Simulation summary

LDA gives the (001) surface plane of ferberite (FeWO4) (slab thickness = 9.8 Å) a calculated E_gap of 0.00 eV.

PET-OMat-S (machine-learned potential) predicts that the neutral point defect V_Cu in MgCu2In intermetallic (space group P63/mmc, hexagonal) (32-atom simulation cell, with respect to the elemental phases) has an E_f of 0.55 eV.